Computed values

Task: estimate the r2SCAN + spin-orbit coupling result for C11H16N6O6 [P-1].
Answer: valence-band spin-splitting energy 0.00 meV, coefficient α of the SOC-induced valence-band spin splitting 0.00 eV Å, SOC-induced conduction-band spin splitting 0.00 meV and conduction-band spin-splitting coefficient α 0.00 eV Å